When Mg3HgZn4Te8 (P3m1) is calculated with WC (remark: doubtful: it includes the strain energy of another functional's geometry), the enthalpy of formation is -0.44 eV atom⁻¹. We ran DFT (LDA) on K2LiMnH6 (P-3m1) and found that its enthalpy of formation is -0.30 eV atom⁻¹. We ran DFT-PBEsol on CoNi6AgAl8 (Cmmm) and found that its enthalpy of formation is -0.58 eV atom⁻¹. When Mn2V2Se3S3 (Pm) is calculated with MACE-MPA-0 (machine-learned potential), the enthalpy of formation is -0.69 eV atom⁻¹. We ran rev-vdW-DF2 on TiV3SSe7 (Pm) and found that its enthalpy of formation is -0.82 eV atom⁻¹. As measured, SrCl2 (cubic, Fm-3m) has a formation enthalpy of -828.9 kJ/mol (298 K). When SrCl2 (P6_3/mmc) is calculated with SevenNet-l3i5 (machine-learned potential), the enthalpy of formation is -2.34 eV atom⁻¹. When Ca2ScBiO6 (R-3) is calculated with DFT-HSE06, the enthalpy of formation is -2.51 eV atom⁻¹. We ran DFT-PBEsol on Pb3Sn2CdTe6 (C2/m) and found that its enthalpy of formation is -0.31 eV atom⁻¹. We ran DFT-PBEsol on LaYO2Te (I4mm) and found that its enthalpy of formation is -3.02 eV atom⁻¹. When Cu4PbGeS4Se2 (Cm) is calculated with DFT-r2SCAN, the enthalpy of formation is -0.35 eV atom⁻¹. We ran PET-MAD-S 1.6 (machine-learned potential) on InNbBr5 (Imma) and found that its enthalpy of formation is -0.99 eV atom⁻¹. We ran SevenNet-0 (machine-learned potential) on WAg3 (Pm-3m) and found that its enthalpy of formation is 0.72 eV atom⁻¹. When BiSbSi2O7 (C2) is calculated with rVV10 (remark: doubtful: it includes the strain energy of another functional's geometry), the enthalpy of formation is -2.20 eV atom⁻¹. We ran optB88-vdW on Sc2AuTl (P4/mmm) and found that its enthalpy of formation is -0.59 eV atom⁻¹. We ran PET-MAD-S 1.6 (machine-learned potential) on PbFBr (Cmcm) (input structure: Cmcm, No. 63) (remark: doubtful: it includes the strain energy of another functional's geometry) and found that its enthalpy of formation is -1.88 eV atom⁻¹. When TiZrSnS6 (R3) is calculated with DFT-PBEsol (remark: doubtful: it includes the strain energy of another functional's geometry), the enthalpy of formation is -1.06 eV atom⁻¹. We ran MACE-MPA-0 (machine-learned potential) on Na2CdCl4 (C2/m) and found that its enthalpy of formation is -1.58 eV atom⁻¹. When GdAsO4 (I4_1/a) is calculated with DFT-HSE06 (remark: doubtful: it includes the strain energy of another functional's geometry), the enthalpy of formation is -2.44 eV atom⁻¹. We ran DFT-r2SCAN on Cu2CdGeSeS3 (Cm) (Cm ordering, 50% unlike pairs) and found that its enthalpy of formation is -0.48 eV atom⁻¹. We ran MACE-MPA-0 (machine-learned potential) on Ag2HfSe3 (Cmc2_1) and found that its enthalpy of formation is -0.59 eV atom⁻¹. We ran DFT-PBEsol on Ti4Ru3Cu (C2/m) and found that its enthalpy of formation is -0.57 eV atom⁻¹. We ran DFT-r2SCAN on Fe6GaAl (P4/mmm) and found that its enthalpy of formation is -0.15 eV atom⁻¹. When PtCuGaIn (F-43m) is calculated with DFT-PBEsol, the enthalpy of formation is -0.21 eV atom⁻¹. We ran vdW-DF2 on PdPtAgZn (I4/mmm) and found that its enthalpy of formation is -0.30 eV atom⁻¹. We ran DFT-r2SCAN on TiNb6C2N5 (Imm2) and found that its enthalpy of formation is -1.11 eV atom⁻¹. When CAl4Cl6O (R3m) is calculated with r2SCAN+rVV10, the enthalpy of formation is -1.07 eV atom⁻¹. When SrMg6Zn4 (P-6m2) is calculated with DFT-HSE06, the enthalpy of formation is -0.12 eV atom⁻¹. We ran r2SCAN+D3(BJ)-ATM on SrZnC2O6 (R-3) and found that its enthalpy of formation is -2.04 eV atom⁻¹. When Cs2NaAlI6 (P-3m1) is calculated with DFT (LDA) (remark: doubtful: it includes the strain energy of another functional's geometry), the enthalpy of formation is -1.46 eV atom⁻¹. When Na2GaH5 (P4/mmm) is calculated with DFT (LDA), the enthalpy of formation is -0.15 eV atom⁻¹. When Na2TlFeO4 (P2/m) is calculated with MS-B86bl (remark: doubtful: it includes the strain energy of another functional's geometry), the enthalpy of formation is -1.10 eV atom⁻¹. We ran WC on MnNiGa4 (P4/mmm) (remark: doubtful: it includes the strain energy of another functional's geometry) and found that its enthalpy of formation is -0.20 eV atom⁻¹.